First-principles data

Formula, Symmetry, Case, Functional, Remark, Result
Ag, "Fm-3m, No. 225", pure shear stress on the (111) plane in the [1-10] direction, RPBE, "so low a stress is rough, and there may be a later peak", true stress in shear at 1.4% strain 0.21 GPa; true stress in shear at 3.5% strain 0.53 GPa; true stress in shear at 7% strain 0.96 GPa; true stress in shear at 10.5% strain 1.19 GPa; true stress in shear at 12.2% strain 1.22 GPa; true stress in shear at 14% strain 1.22 GPa
nickel silicide NiSi2, "Fm-3m, No. 225", "fluorite structure, (111)[11-2] shear, other stress components relaxed", PBEsol, -, true stress in shear at 21% strain 11.5 GPa; true stress in shear at 24.5% strain 13.8 GPa; true stress in shear at 25.6% strain 14.1 GPa; true stress in shear at 26.2% strain 14.0 GPa; true stress in shear at 27.1% strain 13.6 GPa; true stress in shear at 28% strain 12.8 GPa
platinum silicide PtSi, "Pnma, No. 62", "MnP-type, b < a < c, (010)[001] shear, all other stress components relaxed", PBEsol, "in r2SCAN the structure is unstable, or nearly so, even before it's strained", true stress in shear at 17.5% strain 10.5 GPa; true stress in shear at 18.4% strain 10.3 GPa; true stress in shear at 19.2% strain 9.13 GPa; true stress in shear at 21% strain 8.20 GPa
intermetallic NiAl, "Pm-3m, No. 221", "(110)[001] shear at a constant hydrostatic pressure of 4 GPa, other stress components relaxed, stress and strain relative to the hydrostatic state", r²SCAN, past the first instability in r2SCAN, true stress in shear at 21% strain 19.8 GPa; true stress in shear at 24.5% strain 20.2 GPa; true stress in shear at 28% strain 20.0 GPa; true stress in shear at 31.5% strain 19.2 GPa
Co, "P63/mmc, No. 194", "(0001)[1-100] shear at a constant hydrostatic pressure of 4 GPa, other stress components relaxed, stress and strain relative to the hydrostatic state", RPBE, -, true stress in shear at 8.8% strain 6.01 GPa; true stress in shear at 9.6% strain 5.86 GPa; true stress in shear at 10.5% strain 5.48 GPa
intermetallic TaAl3, "I4/mmm, No. 139", "D0₂₂, (110)[1-11] shear, other stress components relaxed", RPBE, past the first instability in r2SCAN, true stress in shear at 21% strain 12.6 GPa; true stress in shear at 24.5% strain 12.1 GPa
hafnium oxide HfO2, "Pca21, No. 29", "polar orthorhombic, shortest axis b and longest a, shear system (001)[100], other five stress components relaxed", PBEsol, -, true stress in shear at 8.3% strain 6.19 GPa; true stress in shear at 8.8% strain 5.44 GPa
Fe, "Im-3m, No. 229", pure shear stress on the (110) plane in the [001] direction, r²SCAN, functionals differ widely for this metal, true stress in shear at 21% strain 14.8 GPa
cadmium telluride CdTe, "F-43m, No. 216", pure shear stress on the (110) plane in the [001] direction, RPBE, -, true stress in shear at 1.4% strain 0.25 GPa; true stress in shear at 3.5% strain 0.62 GPa; true stress in shear at 7% strain 1.23 GPa; true stress in shear at 10.5% strain 1.85 GPa; true stress in shear at 14% strain 2.46 GPa; true stress in shear at 17.5% strain 3.06 GPa
titanium oxide TiO2, "I41/amd, No. 141", "anatase, shear system (010)[100], all other stress components zero", RPBE, past the first instability in r2SCAN, true stress in shear at 17.5% strain 10.3 GPa; true stress in shear at 21% strain 12.2 GPa; true stress in shear at 24.5% strain 14.0 GPa; true stress in shear at 28% strain 15.4 GPa; true stress in shear at 31.5% strain 16.5 GPa; true stress in shear at 35% strain 16.9 GPa
intermetallic PtAl2, "Fm-3m, No. 225", "CaF2-type lattice under a superposed hydrostatic pressure of 8 GPa, sheared in the (001) plane in the [110] direction, other stresses relaxed, referenced to the compressed state", PBEsol, past the first instability in r2SCAN, true stress in shear at 24.5% strain 5.82 GPa; true stress in shear at 28% strain 5.31 GPa
indium phosphide InP, "F-43m, No. 216", "ordered alloy with Ge substituting for 1 of 8 In atoms, neutral In7GeP8 supercell, space group F-43m, (111)[11-2] shear, all other stress components relaxed", r²SCAN, -, true stress in shear at 21% strain 2.89 GPa; true stress in shear at 24.5% strain 3.21 GPa; true stress in shear at 28% strain 3.49 GPa; true stress in shear at 31.5% strain 3.71 GPa; true stress in shear at 35% strain 3.83 GPa; true stress in shear at 38.5% strain 3.89 GPa
Ta, "Im-3m, No. 229", pure shear stress on the (123) plane in the [-1-11] direction, r²SCAN, -, true stress in shear at 1.4% strain 0.78 GPa; true stress in shear at 3.5% strain 1.99 GPa; true stress in shear at 7% strain 3.89 GPa; true stress in shear at 10.5% strain 5.24 GPa; true stress in shear at 14% strain 5.75 GPa
intermetallic CoAl, "Pm-3m, No. 221", pure shear stress on the (001) plane in the [100] direction, r²SCAN, "run without spin, though a magnetic state lies lower at the highest stress", true stress in shear at 21% strain 28.1 GPa; true stress in shear at 24.5% strain 30.0 GPa; true stress in shear at 28% strain 30.8 GPa; true stress in shear at 31.5% strain 30.5 GPa; true stress in shear at 35% strain 29.4 GPa
vanadium aluminum carbide V2AlC, "P63/mmc, No. 194", "MAX phase, shear system (0001)[2-1-10], all other stress components held at zero", PBEsol, -, true stress in shear at 1.4% strain 2.23 GPa; true stress in shear at 3.5% strain 5.49 GPa; true stress in shear at 7% strain 10.3 GPa; true stress in shear at 10.5% strain 13.9 GPa; true stress in shear at 12.2% strain 15.0 GPa; true stress in shear at 14% strain 15.4 GPa
Ru, "Fm-3m, No. 225", pure shear stress on the (111) plane in the [-1-12] direction, r²SCAN, -, true stress in shear at 1.4% strain 2.16 GPa; true stress in shear at 3.5% strain 5.40 GPa; true stress in shear at 7% strain 11.3 GPa
potassium tantalum oxide KTaO3, "Pm-3m, No. 221", "cubic perovskite phase, pure shear stress on the (110) plane in the [1-10] direction", r²SCAN, past the first instability in r2SCAN, true stress in shear at 21% strain 29.8 GPa; true stress in shear at 24.5% strain 31.4 GPa; true stress in shear at 28% strain 32.4 GPa; true stress in shear at 31.5% strain 32.3 GPa; true stress in shear at 35% strain 31.7 GPa; true stress in shear at 38.5% strain 30.7 GPa
titanium aluminum nitride Ti2AlN, "P63/mmc, No. 194", "MAX phase, shear system (0001)[1-100], all other stress components held at zero", r²SCAN, -, true stress in shear at 1.4% strain 1.94 GPa; true stress in shear at 3.5% strain 4.77 GPa; true stress in shear at 7% strain 9.03 GPa; true stress in shear at 10.5% strain 12.1 GPa; true stress in shear at 12.2% strain 12.7 GPa; true stress in shear at 12.7% strain 12.7 GPa
Al3Sc, Pm-3m, "L12 structure, in shear on (111) along [-1-12], other stresses relaxed", r²SCAN, -, true stress in shear at 1.4% strain 1.20 GPa; true stress in shear at 3.5% strain 2.97 GPa; true stress in shear at 7% strain 5.69 GPa; true stress in shear at 10.5% strain 7.98 GPa; true stress in shear at 14% strain 9.12 GPa; true stress in shear at 17.5% strain 10.2 GPa
gallium nitride GaN, "P63mc, No. 186", "ordered alloy with Sc substituting for 1 of 4 Ga atoms, wurtzite-derived Ga3ScN4 cell in P3m1, no net charge, (0001) planes fully occupied by scandium, shear loading along [-12-10] on (10-10), relaxed so that only the applied shear stress remains", PBEsol, "a metastable form, as the cell has a lower one with no load", true stress in shear at 21% strain 12.7 GPa; true stress in shear at 22.5% strain 12.8 GPa; true stress in shear at 24.5% strain 12.7 GPa; true stress in shear at 28% strain 11.8 GPa
magnesium aluminum oxide MgAl2O4, "Fd-3m, No. 227", "spinel structure, sheared along [11-2] on (111), with the other stress components free to relax", RPBE, past the first instability in r2SCAN, true stress in shear at 35% strain 13.6 GPa; true stress in shear at 38.5% strain 15.4 GPa; true stress in shear at 42% strain 17.4 GPa; true stress in shear at 45.5% strain 19.0 GPa; true stress in shear at 49% strain 20.2 GPa; true stress in shear at 52.5% strain 19.6 GPa
RhSi, P213, "B20 structure, in shear on (001) along [110], other stresses relaxed", RPBE, -, true stress in shear at 19.2% strain 13.2 GPa; true stress in shear at 21% strain 13.0 GPa; true stress in shear at 24.5% strain 11.6 GPa
intermetallic NbAl3, "I4/mmm, No. 139", "D0₂₂, (001)[010] shear, other stress components relaxed", PBEsol, -, true stress in shear at 21% strain 17.5 GPa
Pd2Al3, P-3m1, "D513 structure, in shear on (10-11) along [-12-10], other stresses relaxed", PBEsol, "the indices depend on the axes' setting, which may be turned 180° about c from the usual one", true stress in shear at 21% strain 12.2 GPa
Ge, Fd-3m, "ordered alloy with In on 1 of 16 Ge sites, neutral Ge15In cell of symmetry F-43m, in shear on (111) along [11-2], other stresses relaxed", r²SCAN, -, true stress in shear at 1.4% strain 0.41 GPa; true stress in shear at 3.5% strain 1.07 GPa; true stress in shear at 7% strain 2.11 GPa; true stress in shear at 10.5% strain 3.10 GPa; true stress in shear at 14% strain 3.95 GPa; true stress in shear at 17.5% strain 4.65 GPa
Ni3Al, Pm-3m, "L12 structure, in shear on (111) along [11-2], other stresses relaxed", PBEsol, -, true stress in shear at 1.4% strain 0.89 GPa; true stress in shear at 3.5% strain 2.05 GPa; true stress in shear at 7% strain 3.40 GPa; true stress in shear at 10.5% strain 4.05 GPa